crystal  symmetry  system  functional  result  expt.
AgS2Sb  Pnma  -  PET-OMAD-S (machine-learned potential)  E_form -0.21 eV atom⁻¹  AgS2Sb (phase not stated): formation enthalpy -103 kJ/mol (298 K, EMF)
Ba2NiO6Sb  Fm-3m  Sn_{Sb}, 1 out of 4  BLYP  mean density of states in a window of roughly ±0.4 eV centred on E_F 0.533 states/eV per atom  -